Task: estimate the HSE06 result for the Sb$_{\mathrm{As}}^{0}$ defect (site 3 of 4) in Ga$_2$AlAs$_2$Sb in Pm (24 atoms/cell).
Answer: calculated widest gap near the Fermi level 1.021 eV and calculated gap between filled and empty levels 1.021 eV